Calculated properties

According to HSE06, TaZrVN$_3$ (P3, trigonal) (lattice fixed to that of TaNbVN$_3$) has a N(E) within ~0.4 eV of E$_F$ of 0.222 states/eV per atom.
According to r2SCAN+D3(BJ), Ga$_2$AlP$_2$As (I-4m2, tetragonal) ((001) plane strained biaxially by -0.75%) has a calculated band gap of 1.72 eV.